Computed values

Compound & Space group & Case & Theory & M$_{tot}$ per cell [μB] & Highest spin magnetic moment among all atomic sites [μB] \\
\hline
Mg$_3$Cd$_3$Zn$_2$O$_8$ & #38 & neutral Zn-site vacancy (V$_{Zn}$), periodic cell with 32 atoms & r²SCAN & 1.9 & 0.205 \\